Relaxed structures from a DFT study of Sc on Al's site in Al2O3 (R-3c)

They can include metastable forms and reference structures, such as a clean host or a free molecule. Learned potentials proposed many of the starting structures, and made any amorphous part.

A periodic cell (Al75O114Sc, charge -1, net moment 1 μB), relaxed in HSE06:
190
Lattice="4.7596 10.9917 -4.3321 7.1393 -9.6178 -4.3321 -11.8989 -1.374 -4.3321" pbc="T T T"
Al 0.004 0.002 -11.004
Al -0.01 -2.754 -10.601
Al -2.381 1.386 -10.601
Al 2.395 1.369 -10.603
O -0.925 -4.134 -9.751
O 1.659 -2.882 -9.76
O -0.81 -1.322 -9.828
O -3.326 0.005 -9.759
O 1.563 -0.043 -9.836
O 4.046 1.266 -9.751
O -0.743 1.364 -9.828
O -3.119 2.869 -9.751
O 1.666 2.876 -9.761
O -0.929 4.144 -9.751
O -3.11 -5.39 -9.746
O -3.124 -2.875 -9.749
O 4.056 -1.269 -9.75
O 6.224 0.001 -9.745
O -3.113 5.388 -9.745
Al -4.76 -5.503 -8.904
Al 0 -5.499 -8.9
Al -2.408 -1.376 -8.912
Al 2.401 -1.395 -8.916
Al 7.146 -1.371 -8.903
Al -4.764 2.749 -8.9
Al 4.763 2.75 -8.901
Al 0.008 2.778 -8.917
Al -2.386 6.873 -8.904
Al -4.759 -8.254 -8.42
Al -2.38 -4.122 -8.424
Al 2.387 -4.124 -8.418
Al -4.766 -0.006 -8.417
Al 4.762 0 -8.424
Al 9.529 0.006 -8.418
Al -2.382 4.122 -8.424
Al 2.378 4.129 -8.419
Al -4.768 8.249 -8.419
Sc 0.008 -0.005 -8.292
O -3.827 -9.622 -7.592
O -1.647 -8.354 -7.584
O -6.427 -8.335 -7.613
O -4.033 -6.762 -7.582
O 0.729 -6.772 -7.576
O -6.218 -5.493 -7.583
O -1.459 -5.501 -7.582
O 3.307 -5.502 -7.58
O 0.733 -4.271 -7.573
O -4.035 -4.244 -7.581
O 5.504 -4.247 -7.579
O 3.188 -2.676 -7.595
O -6.431 -2.644 -7.579
O -1.652 -2.641 -7.582
O 7.866 -2.638 -7.583
O -3.913 -1.424 -7.595
O 5.693 -1.373 -7.58
O 10.432 -1.399 -7.612
O -6.42 -0.114 -7.58
O 3.113 -0.112 -7.584
O 7.873 -0.112 -7.581
O -4.066 1.5 -7.573
O 5.493 1.487 -7.581
O 10.249 1.496 -7.59
O -6.23 2.754 -7.576
O -1.462 2.75 -7.583
O 3.33 2.769 -7.575
O 8.058 2.75 -7.583
O -4.036 4.014 -7.581
O 5.499 4.016 -7.576
O 0.723 4.095 -7.596
O -6.411 5.603 -7.583
O -1.658 5.615 -7.581
O 3.111 5.614 -7.58
O -3.839 6.874 -7.582
O 0.926 6.889 -7.579
O -6.419 8.126 -7.592
O -1.648 8.13 -7.583
O -4.002 9.734 -7.616
O 1.062 -1.587 -7.549
O -1.906 -0.134 -7.541
O 0.832 1.707 -7.549
Al -7.139 -6.866 -6.74
Al -2.38 -6.872 -6.737
Al 2.381 -6.872 -6.735
Al -4.785 -2.765 -6.74
Al 0.002 -2.787 -6.723
Al 4.787 -2.761 -6.74
Al 9.515 -2.749 -6.74
Al -7.142 1.373 -6.736
Al -2.414 1.386 -6.726
Al 2.41 1.395 -6.728
Al 7.141 1.374 -6.736
Al -4.762 5.497 -6.736
Al -0.002 5.523 -6.74
Al 4.76 5.497 -6.735
Al -2.375 9.613 -6.741
Al 2.382 -9.616 -6.251
Al -4.756 -5.493 -6.26
Al 0.004 -5.51 -6.256
Al 4.762 -5.503 -6.257
Al -7.147 -1.374 -6.257
Al -2.419 -1.366 -6.257
Al 2.392 -1.414 -6.261
Al 7.136 -1.372 -6.258
Al -9.519 2.745 -6.252
Al -4.774 2.751 -6.256
Al 0.023 2.775 -6.26
Al 4.769 2.757 -6.256
Al -2.379 6.864 -6.259
Al 2.384 6.875 -6.256
Al 7.136 6.87 -6.251
O 4.033 -9.728 -5.416
O 1.652 -8.133 -5.409
O 6.413 -8.133 -5.425
O -0.916 -6.868 -5.411
O 3.837 -6.873 -5.418
O -3.102 -5.597 -5.424
O 1.655 -5.616 -5.41
O 6.414 -5.61 -5.42
O -5.493 -4.011 -5.417
O -0.726 -4.023 -5.412
O 4.039 -4.022 -5.406
O -8.066 -2.75 -5.42
O 1.469 -2.775 -5.373
O 6.219 -2.752 -5.416
O -3.313 -2.749 -5.412
O -10.249 -1.487 -5.426
O -5.503 -1.488 -5.405
O -0.737 -1.503 -5.421
O 4.036 -1.495 -5.414
O -7.871 0.114 -5.42
O -3.139 0.114 -5.37
O 1.663 0.111 -5.43
O 6.397 0.111 -5.424
O -10.44 1.371 -5.418
O -5.691 1.374 -5.41
O -0.933 1.387 -5.424
O 3.844 1.381 -5.414
O -7.87 2.636 -5.41
O -3.121 2.639 -5.413
O 6.404 2.64 -5.411
O 1.666 2.657 -5.377
O -5.49 4.227 -5.411
O -0.725 4.242 -5.414
O 4.034 4.24 -5.411
O -3.295 5.484 -5.423
O 1.463 5.507 -5.406
O 6.217 5.497 -5.409
O -0.726 6.761 -5.416
O 4.034 6.758 -5.418
O 1.652 8.359 -5.419
O 6.408 8.355 -5.417
O 3.837 9.619 -5.425
Al 4.767 -8.245 -4.573
Al -2.379 -4.117 -4.572
Al 2.386 -4.135 -4.559
Al -9.523 -0.006 -4.575
Al -4.775 0 -4.559
Al -0.002 -0.001 -4.621
Al 4.753 -0.003 -4.573
Al -2.376 4.118 -4.573
Al 2.387 4.132 -4.561
Al 4.757 8.249 -4.574
Al 2.384 -6.873 -4.09
Al 4.753 -2.753 -4.093
Al -4.761 -2.741 -4.093
Al 0.009 -2.749 -4.087
Al -7.143 1.371 -4.091
Al -2.386 1.365 -4.088
Al 2.375 1.382 -4.09
Al 0.007 5.493 -4.093
Al 4.759 5.5 -4.09
O -1.647 -2.859 -3.25
O 0.731 -1.26 -3.257
O -1.457 -0.004 -3.256
O 3.296 0.002 -3.253
O 0.725 1.262 -3.258
O -1.652 2.854 -3.251
O 3.107 -5.384 -3.246
O 0.922 -4.128 -3.237
O 3.11 -2.865 -3.241
O -4.036 -1.263 -3.24
O -6.216 0 -3.246
O -4.036 1.265 -3.235
O 3.112 2.862 -3.239
O 0.925 4.125 -3.242
O 3.108 5.383 -3.247
Al -2.379 -1.373 -2.407
Al 2.378 -1.375 -2.408
Al 0.001 2.746 -2.408
Al 0 -0.001 -1.944

A periodic cell (Al75O114Sc, charge +1, net moment 1 μB), relaxed in HSE06:
190
Lattice="4.7596 10.9917 -4.3321 7.1393 -9.6178 -4.3321 -11.8989 -1.374 -4.3321" pbc="T T T"
Al 0.002 0.003 -11.077
Al -0.01 -2.742 -10.586
Al -2.376 1.368 -10.595
Al 2.381 1.373 -10.59
O -0.925 -4.127 -9.759
O -3.109 -2.86 -9.753
O -0.73 -1.253 -9.755
O -3.311 -0.001 -9.761
O 6.224 0.002 -9.757
O -0.719 1.273 -9.766
O 4.035 1.266 -9.753
O -0.922 4.12 -9.754
O -3.114 -5.383 -9.749
O 1.644 -2.851 -9.741
O 4.033 -1.253 -9.747
O 1.46 0.003 -9.749
O -3.106 2.858 -9.747
O 1.654 2.853 -9.746
O -3.117 5.373 -9.732
Al -4.762 -5.498 -8.907
Al -0.014 -5.488 -8.902
Al -2.383 -1.373 -8.917
Al 2.384 -1.365 -8.902
Al 7.138 -1.372 -8.903
Al -4.762 2.71 -8.949
Al 0.009 2.746 -8.913
Al 4.76 2.748 -8.91
Al -2.394 6.871 -8.903
Al -2.348 4.139 -8.45
Al -4.758 -8.245 -8.424
Al -2.381 -4.122 -8.43
Al 2.373 -4.111 -8.414
Al -4.782 -0.013 -8.449
Al 0.007 0.007 -8.44
Al 4.759 0.002 -8.425
Al 9.525 -0.003 -8.414
Al 2.377 4.107 -8.423
Al -4.76 8.251 -8.418
O -3.837 -9.618 -7.589
O -6.411 -8.358 -7.59
O -1.659 -8.352 -7.581
O -4.035 -6.76 -7.585
O 0.724 -6.752 -7.581
O -6.221 -5.502 -7.588
O -1.461 -5.494 -7.58
O 3.307 -5.493 -7.598
O -4.036 -4.241 -7.584
O 0.734 -4.241 -7.581
O 5.498 -4.23 -7.574
O -1.609 -2.651 -7.624
O -6.427 -2.637 -7.584
O 3.112 -2.633 -7.581
O 7.871 -2.632 -7.581
O -3.891 -1.395 -7.629
O 0.928 -1.369 -7.582
O 5.684 -1.373 -7.586
O 10.446 -1.378 -7.582
O -6.421 -0.108 -7.584
O 3.112 -0.11 -7.582
O 7.87 -0.112 -7.589
O -1.657 -0.046 -7.64
O -4.061 1.495 -7.608
O 0.724 1.486 -7.575
O 5.487 1.488 -7.593
O 10.25 1.487 -7.588
O -6.237 2.745 -7.595
O 3.302 2.744 -7.582
O 8.063 2.747 -7.587
O -1.45 2.766 -7.596
O 0.728 4.007 -7.577
O 5.489 4.011 -7.58
O -6.401 5.605 -7.581
O -1.653 5.613 -7.576
O 3.106 5.598 -7.577
O -3.837 6.876 -7.576
O 0.918 6.859 -7.554
O -6.409 8.131 -7.579
O -1.653 8.14 -7.579
O -4.028 9.736 -7.579
O -3.994 4.016 -7.537
Al -7.138 -6.875 -6.753
Al -4.795 -2.773 -6.753
Al -2.388 1.417 -6.808
Al 7.137 1.37 -6.755
Al -2.386 -6.868 -6.737
Al 2.371 -6.852 -6.729
Al 0.031 -2.76 -6.746
Al 4.762 -2.738 -6.735
Al 9.52 -2.747 -6.739
Al -7.175 1.359 -6.741
Al 2.382 1.372 -6.742
Al -4.768 5.536 -6.707
Al -0.003 5.492 -6.732
Al 4.758 5.49 -6.74
Al -2.381 9.627 -6.736
Al -4.763 -5.496 -6.258
Al -0.007 -5.496 -6.253
Al -7.139 -1.37 -6.259
Al 2.385 -1.379 -6.256
Al 7.139 -1.374 -6.257
Al 4.752 2.745 -6.268
Al -9.529 2.755 -6.256
Al -4.891 2.754 -6.302
Al 0.006 2.751 -6.255
Al -2.372 6.887 -6.257
Al 7.14 6.869 -6.254
Al 2.383 -9.611 -6.243
Al 4.755 -5.492 -6.241
Al 2.377 6.86 -6.249
Sc -2.394 -1.348 -6.145
O -3.164 2.846 -5.628
O 4.036 -9.729 -5.424
O 1.653 -8.128 -5.415
O 6.405 -8.137 -5.435
O -0.923 -6.87 -5.414
O 3.84 -6.866 -5.417
O -3.114 -5.628 -5.41
O 1.652 -5.61 -5.416
O 6.408 -5.615 -5.426
O -5.531 -4.024 -5.423
O -0.731 -4.003 -5.414
O 4.036 -4.013 -5.416
O -3.383 -2.872 -5.376
O 1.491 -2.773 -5.418
O -8.061 -2.742 -5.411
O 6.216 -2.748 -5.416
O -10.242 -1.484 -5.404
O -5.474 -1.47 -5.42
O -0.581 -1.485 -5.373
O 4.031 -1.489 -5.415
O -7.872 0.114 -5.414
O 1.672 0.12 -5.414
O 6.394 0.112 -5.434
O -3.182 0.364 -5.376
O -10.446 1.372 -5.419
O -5.713 1.394 -5.413
O -0.957 1.39 -5.402
O 3.838 1.378 -5.416
O -7.88 2.64 -5.417
O 1.65 2.636 -5.413
O 6.4 2.626 -5.434
O -5.51 4.247 -5.424
O -0.733 4.238 -5.413
O 4.033 4.234 -5.418
O -3.308 5.53 -5.402
O 1.458 5.491 -5.406
O 6.234 5.49 -5.395
O -0.729 6.758 -5.408
O 4.037 6.755 -5.416
O 1.653 8.354 -5.416
O 6.418 8.353 -5.407
O 3.839 9.61 -5.407
Al 4.76 -8.244 -4.573
Al 2.392 -4.132 -4.57
Al -9.522 0.002 -4.57
Al 0.06 0.014 -4.553
Al 4.752 -0.003 -4.579
Al 2.382 4.12 -4.573
Al 4.769 8.241 -4.568
Al -2.377 -4.165 -4.549
Al -4.809 0.039 -4.546
Al -2.36 4.205 -4.542
Al 2.378 -6.873 -4.089
Al -4.771 -2.768 -4.084
Al 0.032 -2.752 -4.077
Al 4.757 -2.752 -4.093
Al -7.163 1.393 -4.086
Al 2.393 1.378 -4.095
Al 0.019 5.506 -4.087
Al 4.751 5.503 -4.096
Al -2.326 1.31 -3.984
O -1.647 -2.864 -3.257
O -4.011 -1.244 -3.278
O 0.728 1.262 -3.254
O -1.672 2.858 -3.283
O 3.098 2.862 -3.251
O 3.104 5.383 -3.252
O 3.11 -5.39 -3.248
O 0.929 -4.132 -3.239
O 3.116 -2.869 -3.24
O 0.755 -1.263 -3.222
O -6.214 0.019 -3.247
O -1.438 -0.049 -3.245
O 3.303 0.004 -3.247
O -4.02 1.303 -3.243
O 0.917 4.12 -3.249
Al -2.379 -1.403 -2.382
Al 2.398 -1.378 -2.397
Al 0.006 2.749 -2.406
Al 0.018 -0.019 -1.905

A periodic cell (Al75O114Sc), relaxed in HSE06:
190
Lattice="4.7596 10.9917 -4.3321 7.1393 -9.6178 -4.3321 -11.8989 -1.374 -4.3321" pbc="T T T"
Al -0.002 0.004 -11.078
Al -0.002 -2.745 -10.593
Al -2.381 1.376 -10.593
Al 2.378 1.374 -10.59
O -3.111 -5.383 -9.75
O -0.919 -4.132 -9.767
O -3.105 -2.862 -9.76
O 1.649 -2.856 -9.75
O -0.728 -1.254 -9.76
O -3.309 0.001 -9.76
O 1.459 0.002 -9.75
O 6.218 0.004 -9.753
O -0.721 1.275 -9.767
O -3.11 2.86 -9.75
O -0.928 4.123 -9.751
O 4.031 -1.256 -9.749
O 4.03 1.265 -9.748
O 1.651 2.855 -9.746
O -3.118 5.38 -9.748
Al -4.761 -5.495 -8.907
Al 0.001 -5.493 -8.91
Al -2.381 -1.371 -8.918
Al 2.381 -1.371 -8.907
Al 7.137 -1.372 -8.907
Al 4.758 2.749 -8.904
Al -4.762 2.752 -8.906
Al -0.003 2.752 -8.91
Al -2.4 6.867 -8.906
Al -4.761 -8.242 -8.424
Al -2.376 -4.127 -8.438
Al 2.386 -4.12 -8.429
Al -4.77 0.002 -8.438
Al 0.003 0.011 -8.438
Al 4.759 0.003 -8.424
Al 9.518 0.002 -8.425
Al -2.385 4.131 -8.429
Al 2.376 4.108 -8.423
Al -4.764 8.251 -8.422
O -3.837 -9.616 -7.586
O -6.413 -8.354 -7.587
O -1.656 -8.352 -7.58
O -4.034 -6.76 -7.582
O 0.723 -6.754 -7.579
O -6.221 -5.499 -7.588
O -1.459 -5.497 -7.582
O 3.304 -5.488 -7.578
O -4.034 -4.241 -7.587
O 0.74 -4.244 -7.588
O 5.491 -4.23 -7.583
O -1.597 -2.662 -7.641
O -6.429 -2.638 -7.587
O 3.114 -2.633 -7.588
O 7.868 -2.633 -7.585
O -3.891 -1.405 -7.64
O 0.931 -1.368 -7.587
O 5.682 -1.372 -7.587
O 10.441 -1.371 -7.588
O -6.414 -0.107 -7.582
O 3.112 -0.109 -7.582
O 7.867 -0.11 -7.588
O -1.655 -0.047 -7.641
O -4.04 1.495 -7.587
O 0.731 1.489 -7.582
O 5.487 1.49 -7.586
O 10.246 1.489 -7.588
O 3.302 2.747 -7.58
O 8.06 2.749 -7.585
O -6.221 2.754 -7.582
O -1.454 2.767 -7.587
O -4.036 4.018 -7.588
O 0.729 4.008 -7.579
O 5.485 4.012 -7.579
O -6.412 5.612 -7.587
O -1.658 5.61 -7.578
O 3.106 5.601 -7.58
O -3.841 6.875 -7.583
O 0.915 6.855 -7.555
O -6.413 8.136 -7.585
O -1.659 8.134 -7.58
O -4.031 9.734 -7.58
Al -4.797 -2.772 -6.754
Al 0.04 -2.764 -6.754
Al -2.386 1.422 -6.754
Al -7.142 -6.871 -6.742
Al -2.385 -6.869 -6.738
Al 2.373 -6.857 -6.731
Al 4.762 -2.745 -6.743
Al 9.52 -2.745 -6.746
Al -7.14 1.381 -6.738
Al 2.382 1.374 -6.738
Al 7.137 1.375 -6.746
Al -4.763 5.501 -6.743
Al -0.007 5.489 -6.731
Al 4.758 5.496 -6.736
Al -2.383 9.622 -6.736
Al 2.38 -9.607 -6.25
Al -4.767 -5.499 -6.257
Al -0.006 -5.498 -6.259
Al 4.761 -5.495 -6.258
Al -7.142 -1.365 -6.259
Al 2.386 -1.374 -6.257
Al 7.139 -1.371 -6.26
Al 0.005 2.748 -6.259
Al -9.522 2.752 -6.258
Al -4.763 2.758 -6.257
Al 4.76 2.751 -6.258
Al -2.381 6.875 -6.258
Al 2.371 6.87 -6.25
Al 7.135 6.871 -6.258
Sc -2.381 -1.371 -6.156
O 4.032 -9.728 -5.419
O 1.646 -8.129 -5.408
O 6.41 -8.132 -5.421
O -0.925 -6.87 -5.414
O 3.836 -6.864 -5.413
O -3.115 -5.628 -5.411
O 1.647 -5.61 -5.414
O 6.412 -5.608 -5.417
O -5.535 -4.028 -5.425
O -0.732 -4.004 -5.42
O 4.039 -4.012 -5.416
O -3.39 -2.881 -5.378
O 1.497 -2.775 -5.425
O -8.066 -2.74 -5.414
O 6.218 -2.745 -5.418
O -10.247 -1.48 -5.408
O -5.485 -1.483 -5.42
O -0.569 -1.49 -5.378
O 4.033 -1.486 -5.419
O -7.871 0.117 -5.414
O 1.672 0.122 -5.411
O 6.396 0.117 -5.435
O -3.184 0.257 -5.378
O -10.443 1.376 -5.416
O -5.701 1.392 -5.411
O -0.925 1.373 -5.42
O 3.842 1.381 -5.414
O -7.876 2.642 -5.414
O 1.653 2.639 -5.414
O 6.408 2.641 -5.418
O -3.105 2.688 -5.425
O -5.489 4.24 -5.419
O -0.724 4.236 -5.414
O 4.029 4.236 -5.416
O -3.305 5.509 -5.416
O 1.458 5.495 -5.408
O 6.212 5.498 -5.417
O -0.732 6.759 -5.412
O 4.027 6.762 -5.421
O 1.649 8.36 -5.419
O 6.412 8.357 -5.412
O 3.835 9.619 -5.419
Al 4.758 -8.24 -4.575
Al -2.378 -4.165 -4.551
Al 2.393 -4.133 -4.574
Al -9.521 0.004 -4.572
Al -4.802 0.023 -4.551
Al 0.037 0.028 -4.551
Al 4.758 0 -4.578
Al -2.376 4.144 -4.575
Al 2.38 4.125 -4.572
Al 4.76 8.246 -4.575
Al 2.376 -6.872 -4.09
Al -4.776 -2.773 -4.084
Al 4.755 -2.752 -4.097
Al 0.031 -2.745 -4.084
Al -7.154 1.387 -4.091
Al -2.397 1.404 -4.084
Al 2.394 1.382 -4.091
Al 0.004 5.499 -4.09
Al 4.758 5.499 -4.092
O 3.106 -5.386 -3.251
O -1.653 -2.854 -3.266
O -4.029 -1.261 -3.266
O -1.461 0.001 -3.266
O 3.106 5.386 -3.254
O 0.925 -4.125 -3.247
O 3.11 -2.862 -3.246
O 0.746 -1.256 -3.223
O -6.225 0.008 -3.248
O 3.304 0.006 -3.247
O -4.044 1.279 -3.223
O 0.736 1.268 -3.248
O -1.649 2.868 -3.247
O 3.11 2.865 -3.248
O 0.922 4.123 -3.248
Al -2.381 -1.371 -2.406
Al 2.39 -1.372 -2.399
Al 0.001 2.752 -2.404
Al 0.005 -0.003 -1.918

A periodic cell (Al75O114Sc), relaxed in HSE06:
190
Lattice="4.7596 10.9917 -4.3321 7.1393 -9.6178 -4.3321 -11.8989 -1.374 -4.3321" pbc="T T T"
Al 0 -0.001 -11.084
Al -0.007 -2.757 -10.603
Al -2.384 1.384 -10.603
Al 2.391 1.371 -10.603
O -3.123 -2.874 -9.754
O 1.652 -2.87 -9.753
O -0.785 -1.292 -9.806
O 4.05 -1.268 -9.754
O -3.311 0.003 -9.753
O 1.51 -0.035 -9.806
O -0.726 1.324 -9.806
O 1.659 2.865 -9.753
O -0.927 4.14 -9.754
O -3.109 -5.388 -9.747
O -0.925 -4.127 -9.749
O 6.22 0 -9.747
O 4.036 1.261 -9.749
O -3.111 2.864 -9.749
O -3.111 5.386 -9.747
Al -4.761 -5.499 -8.908
Al -0.002 -5.499 -8.903
Al -2.422 -1.393 -8.92
Al 2.417 -1.402 -8.92
Al 7.142 -1.374 -8.908
Al -4.761 2.75 -8.903
Al 4.763 2.747 -8.903
Al 0.005 2.793 -8.92
Al -2.382 6.871 -8.908
Al -4.761 -8.245 -8.426
Al -2.38 -4.128 -8.425
Al 2.383 -4.13 -8.421
Al -4.768 0 -8.421
Al 4.764 0.002 -8.426
Al 9.52 -0.001 -8.426
Al -2.384 4.124 -8.426
Al 2.385 4.128 -8.421
Al -4.76 8.245 -8.426
Sc 0 -0.001 -8.322
O -3.831 -9.62 -7.594
O -1.65 -8.355 -7.583
O -6.42 -8.344 -7.6
O -4.032 -6.76 -7.583
O 0.728 -6.767 -7.577
O -6.217 -5.494 -7.586
O -1.458 -5.499 -7.581
O 3.306 -5.502 -7.581
O 0.732 -4.258 -7.576
O -4.033 -4.238 -7.583
O 5.497 -4.243 -7.582
O 3.152 -2.66 -7.591
O -6.423 -2.64 -7.582
O -1.651 -2.633 -7.587
O 7.865 -2.638 -7.586
O -3.879 -1.401 -7.591
O 5.686 -1.374 -7.583
O 10.436 -1.389 -7.6
O -6.417 -0.113 -7.581
O 3.105 -0.114 -7.587
O 7.87 -0.113 -7.583
O -4.053 1.494 -7.576
O 5.491 1.486 -7.581
O 10.246 1.491 -7.594
O -1.455 2.745 -7.587
O 8.061 2.748 -7.583
O -6.224 2.752 -7.577
O 3.321 2.761 -7.576
O -4.033 4.011 -7.581
O 5.496 4.013 -7.577
O 0.727 4.059 -7.591
O -6.41 5.606 -7.583
O -1.653 5.61 -7.583
O 3.111 5.613 -7.581
O -3.838 6.871 -7.583
O 0.926 6.881 -7.582
O -6.415 8.127 -7.594
O -1.649 8.129 -7.585
O -4.016 9.731 -7.6
O 1.008 -1.511 -7.544
O -1.812 -0.118 -7.544
O 0.804 1.627 -7.544
Al -7.14 -6.865 -6.744
Al -2.381 -6.871 -6.739
Al 2.38 -6.872 -6.736
Al -4.777 -2.758 -6.742
Al -0.005 -2.794 -6.717
Al 4.776 -2.759 -6.742
Al 9.515 -2.751 -6.744
Al -7.141 1.374 -6.736
Al -2.417 1.4 -6.717
Al 2.422 1.392 -6.717
Al 7.141 1.372 -6.739
Al -4.759 5.497 -6.739
Al 0.001 5.515 -6.742
Al 4.761 5.497 -6.736
Al -2.375 9.614 -6.744
Al 2.381 -9.618 -6.254
Al -4.757 -5.49 -6.264
Al 0.004 -5.513 -6.256
Al 4.76 -5.501 -6.257
Al -7.143 -1.373 -6.257
Al -2.412 -1.373 -6.25
Al 2.394 -1.404 -6.25
Al 7.132 -1.375 -6.264
Al -9.519 2.746 -6.254
Al -4.775 2.752 -6.256
Al 0.018 2.774 -6.25
Al 4.772 2.758 -6.256
Al -2.376 6.863 -6.264
Al 2.383 6.872 -6.257
Al 7.138 6.869 -6.254
O 4.032 -9.73 -5.418
O 1.652 -8.134 -5.411
O 6.411 -8.132 -5.421
O -0.92 -6.872 -5.412
O 3.836 -6.872 -5.418
O -3.105 -5.603 -5.421
O 1.653 -5.614 -5.412
O 6.412 -5.61 -5.42
O -5.49 -4.009 -5.419
O -0.728 -4.018 -5.414
O 4.034 -4.017 -5.413
O -3.308 -2.75 -5.415
O 1.463 -2.767 -5.389
O 6.217 -2.751 -5.419
O -8.064 -2.749 -5.42
O -10.248 -1.487 -5.421
O -5.495 -1.487 -5.413
O -0.729 -1.483 -5.432
O 4.035 -1.491 -5.415
O -7.869 0.113 -5.418
O -3.127 0.116 -5.389
O 1.648 0.109 -5.432
O 6.405 0.112 -5.421
O -10.442 1.372 -5.418
O -5.688 1.375 -5.412
O -0.919 1.371 -5.432
O 3.843 1.378 -5.414
O -7.87 2.636 -5.411
O -3.115 2.639 -5.414
O 1.664 2.649 -5.389
O 6.41 2.638 -5.412
O -5.491 4.232 -5.412
O -0.727 4.239 -5.415
O 4.035 4.238 -5.412
O -3.3 5.49 -5.421
O 1.461 5.501 -5.413
O 6.218 5.496 -5.411
O -0.727 6.758 -5.419
O 4.033 6.758 -5.418
O 1.651 8.357 -5.42
O 6.41 8.356 -5.418
O 3.836 9.617 -5.421
Al 4.761 -8.244 -4.579
Al -2.382 -4.121 -4.571
Al 2.385 -4.133 -4.564
Al -9.519 -0.002 -4.579
Al -4.771 0 -4.564
Al 0 -0.001 -4.572
Al 4.759 -0.003 -4.572
Al -2.377 4.122 -4.571
Al 2.386 4.131 -4.564
Al 4.758 8.244 -4.579
Al 2.382 -6.873 -4.091
Al 0.008 -2.751 -4.084
Al 4.756 -2.752 -4.094
Al -4.761 -2.744 -4.094
Al -7.142 1.373 -4.091
Al -2.386 1.367 -4.084
Al 2.378 1.382 -4.084
Al 0.005 5.494 -4.094
Al 4.76 5.498 -4.091
O -1.647 -2.857 -3.255
O 0.729 -1.261 -3.253
O -1.456 -0.002 -3.253
O 3.297 0.001 -3.255
O 0.727 1.261 -3.253
O -1.65 2.854 -3.255
O 3.108 -5.385 -3.249
O 0.923 -4.126 -3.242
O 3.11 -2.863 -3.246
O -4.034 -1.263 -3.246
O -6.217 0 -3.249
O -4.034 1.263 -3.242
O 3.112 2.861 -3.242
O 0.924 4.124 -3.246
O 3.109 5.383 -3.249
Al -2.381 -1.375 -2.409
Al 2.38 -1.376 -2.409
Al 0.001 2.749 -2.409
Al 0 -0.001 -1.927
